Calculated properties

r2SCAN run on single Na interstitial in silicon-rich amorphous SiN:H with 13% H content, charge +1 e, most stable site in each amorphous cell, cell-averaged (remark: this method missed its lab check; the glass is a bond-switching model) finished: NN distance around Na = 2.22 Å